Computed values

formula; space group; system; method; result
Pd₂In; Pnma; (001) facet, 16.5 Å film; HSE12s; density of states within about 0.2 eV of the Fermi level 0.305 states/eV per atom
Ba2Sr3In5Sn; P-6m2; neutral Sr vacancy (14-fold site), 33-atom cell; GGA-PBEsol; density of states within about 0.4 eV of the Fermi level 0.469 states/eV per atom